Simulation summary

TiCo₆Ge₆ in P6/mmm by r2SCAN meta-GGA → theoretical density 8.50 g cm⁻³, signed distance to the hull of all other phases (positive above) 78 meV/atom, cohesive energy per atom 4.46 eV per atom, electronic density of states at the Fermi level N(E_F) 0.43 per eV per atom
LaTi6N9 in P-31m by r2SCAN meta-GGA → theoretical density 4.67 g cm⁻³, signed distance to the hull of all other phases (positive above) 7 meV/atom, cohesive energy per atom 6.39 eV per atom
zinc diselenite in Pbcn by r²SCAN+rVV10 → theoretical density 4.77 g cm⁻³, signed distance to the hull of all other phases (positive above) -11 meV/atom, cohesive energy per atom 3.73 eV per atom
half-Heusler HfNiPb by r2SCAN meta-GGA → theoretical density 12.62 g cm⁻³, signed distance to the hull of all other phases (positive above) -52 meV/atom, cohesive energy per atom 5.01 eV per atom
Hg3CdTe2S2 in C2 by r²SCAN+rVV10 → theoretical density 7.21 g cm⁻³, signed distance to the hull of all other phases (positive above) 58 meV/atom, cohesive energy per atom 2.12 eV per atom
Ni₆BP₂ in P-6 by r2SCAN meta-GGA → theoretical density 7.75 g cm⁻³, signed distance to the hull of all other phases (positive above) 45 meV/atom, cohesive energy per atom 4.95 eV per atom, electronic density of states at the Fermi level N(E_F) 0.23 per eV per atom
Hf2TiN in P63/mmc by r2SCAN meta-GGA → theoretical density 10.77 g cm⁻³, signed distance to the hull of all other phases (positive above) 141 meV/atom, cohesive energy per atom 6.53 eV per atom, electronic density of states at the Fermi level N(E_F) 0.77 per eV per atom
Na26Mg26RhBi25 in P4, no spin by r²SCAN+rVV10 → theoretical density 4.91 g cm⁻³, cohesive energy per atom 2.35 eV per atom